First-principles data

Formula & Symmetry & Case & Theory & Remark & Formation energy E_f [eV] & lab value \\
\hline
wurtzite zinc monoselenide & - & neutral interstitial carbon atom, supercell of 36 atoms, under zinc-rich conditions & AM05 & doubtful: it includes the strain energy of another functional's geometry & 5.17 & - \\
elemental silicon & #141 & neutral monovacancy, (001) biaxial strain ε = +1%, 32-atom cell, relative to the pure elements & GGA-PBE & - & 3.78 & Si (Fd-3m): vacancy formation energy = 3.6 eV (error 0.2 eV) \\
CoRuAl2 & #225 & neutral ruthenium vacancy, 32-atom supercell, referenced to the pure elements & GGA-PBEsol & - & 1.55 & - \\
zincblende gallium(III) antimonide & #216 & neutral gallium-on-antimony antisite defect, supercell of 32 atoms, under gallium-rich conditions & PET-OMat-S (machine-learned potential) & - & 0.65 & - \\
zincblende indium mononitride & - & neutral interstitial nitrogen, supercell of 32 atoms, under nitrogen-rich conditions & r2SCAN+D4 & doubtful: it includes the strain energy of another functional's geometry & 3.52 & - \\
MoOSe & P213 & neutral Mo-on-Se antisite, 24-atom cell, from the pure elements & GGA-PBEsol & - & 2.29 & - \\
Au & Fm-3m & neutral N interstitial, 27-atom cell, from the pure elements & GGA-PBEsol & doubtful: it includes the strain energy of another functional's geometry & 3.29 & - \\
Hf3Ge3N8 & Imm2 & neutral N vacancy (next to 3 Ge and 1 Hf), 28-atom cell, from the pure elements & GGA-PBE & doubtful: it includes the strain energy of another functional's geometry & 1.50 & - \\
TiNbN2 & #141 & neutral niobium-on-titanium antisite defect, 32-atom supercell, referenced to the pure elements & LDA & doubtful: it includes the strain energy of another functional's geometry & 1.37 & - \\
ScGaAl2P4 & P4/mmm & neutral Ga vacancy, under +3% of biaxial strain in the (001) plane, 32-atom cell, from the pure elements & vdW-DF-cx & doubtful: it includes the strain energy of another functional's geometry & 2.27 & - \\
BiSbTe3 & #160 & neutral antimony vacancy, 35-atom supercell, referenced to the pure elements & PBE+D3(BJ) & doubtful & 1.67 & - \\
tetragonal lead(II) titanate & - & neutral oxygen vacancy (2-fold site), (001) biaxial strain ε = +0.5%, 30-atom cell, relative to the pure elements & GGA-PBEsol & doubtful: it includes the strain energy of another functional's geometry & 4.87 & - \\
Ga5AlP6 & #156 & neutral phosphorus vacancy (site 5 of 6), 48-atom supercell, referenced to the pure elements & GGA-PBE & doubtful & 3.08 & - \\
HfZr3N4 & C2/m & neutral Hf vacancy, 32-atom cell, from the pure elements & GGA-PBEsol & - & 3.03 & - \\
Cs2AgYF6 & Fm-3m & neutral Y vacancy, 40-atom cell, from the pure elements & SevenNet-l3i5 (machine-learned potential) & - & 11.99 & - \\
BaPbSn2O6 & #38 & neutral lead-on-tin antisite defect, 30-atom supercell, referenced to the pure elements & GGA-PBEsol & - & 2.85 & - \\
NaLiHg & #187 & neutral lithium-on-mercury antisite defect, 36-atom supercell, referenced to the pure elements & PET-OMat-S (machine-learned potential) & - & 0.64 & - \\
CuAu-ordered Ga2PAs & - & neutral gallium-on-arsenic antisite defect, 32-atom supercell, referenced to the pure elements & PET-OMat-S (machine-learned potential) & - & 2.04 & - \\
InGaN2 & P3m1 & neutral In-on-Ga antisite, 36-atom cell, from the pure elements & PET-OMat-S (machine-learned potential) & - & 0.86 & - \\
Pt3ZnO6 & #65 & neutral oxygen vacancy (4-fold site), 30-atom supercell, referenced to the pure elements & r²SCAN & - & 3.13 & - \\
dhcp aluminium & - & neutral monovacancy (site 1 of 2), 36-atom supercell, referenced to the pure elements & PET-MAD-S 1.6 (machine-learned potential) & - & 0.63 & - \\
A15 Nb3Ga & #223 & neutral gallium vacancy, supercell of 32 atoms, under niobium-rich conditions & r²SCAN & - & 3.01 & - \\
MgZnO2 & #8 & neutral magnesium vacancy (site 3 of 4), 32-atom supercell, referenced to the pure elements & r²SCAN & doubtful: it includes the strain energy of another functional's geometry & 8.61 & - \\
θ-tantalum(III) nitride & - & neutral interstitial hydrogen atom, supercell of 36 atoms, under tantalum-rich conditions & BLYP & doubtful: it includes the strain energy of another functional's geometry & 1.27 & - \\